Computed values

Compound, Space group, System, Theory, Remark, "Final-state energy E_FS for H₂ dissociation (adjacent fragments, RPBE) [eV]"
YRh₆As₄(20-21) surface, "P-6m2, hexagonal", -, RPBE, "on the RhAs side of (20−21), next to Rh", -1.48
Ru₂BeSi(110) surface, "Fm-3m, cubic", -, RPBE, "on (110), next to Be and Ru", -0.68
Ni₂InGe(001) surface, "P2₁/m, monoclinic", -, RPBE, "on (001), next to In and Ni", 0.55
SrMg₄Pd₂(100) surface, "P4₂/mnm, tetragonal", -, RPBE, "on (100), next to Mg, Pd and Sr", -0.49
Cu₂CoO₅(10-1) surface, "C2/c, monoclinic", -, RPBE, "on (10−1), next to O", -3.07
cubic Ti₂C(100) surface, -, -, RPBE, "on (100), next to Ti", -1.72
BaCu₂BiSb(112) surface, "P4/nmm, tetragonal", -, RPBE, "on (112), next to Ba, Cu and Sb", 0.40
Ti2Co21B6, Fm-3m, (111) surface, RPBE, "on the Co side of (111), next to Co", -0.75
LaNi₂Ga₅(103) surface, "Immm, orthorhombic", -, RPBE, "on (103), next to La and Ni", 0.00
Ba8Nb7O24, P3m1, (0001) surface, RPBE, "on the Ba side of (0001), next to Nb and O", 1.87
Ag₄CdGe₂S₇(010) surface, "Cc, monoclinic", -, RPBE, "on (010), next to Ag and S", 0.19
Ca₂Pd₅Au₁₂(10-11) surface, "R-3m, rhombohedral", -, RPBE, "on (10−11), next to Au and Pd", -0.26
Mn3Ga2Al2, C2/m, (112) surface, RPBE, "on (112), next to Mn", -0.53
HfPd₁₂Pb₃(001) surface, "P4/mmm, tetragonal", -, RPBE, "on the Pd side of (001), nearest to Pd", 0.02
Ta2NbAu2, I4/mmm, (001) surface, RPBE, "on (001), next to Au and Ta", 0.00
CuZn₂AlS₄(101) surface, "I-42m, tetragonal", -, RPBE, "on (101), next to Cu, S and Zn", 0.07